DFT results

| crystal | case | functional | remark | mean O 1s binding energy shift in the initial-state approximation, relative to the same atoms without the defect [eV] |
|---|---|---|---|---|
| a-InGaZnO<sub>4</sub> (cooling rate 270 K/ps) | 11 O atoms (those within 4 Å of the defect) at interstitial H (charge -1; as H on metal; nearest metals Zn at 1.6 Å, In at 2.1 Å, Ga at 2.3 Å, Ga at 2.9 Å and Ga at 3.0 Å) | r2SCAN | not checked against measurements; a learned potential made the glass; usually not the lowest form at this charge; without the cell's charged background, about 0.2 eV higher per unit of positive charge | -0.17 |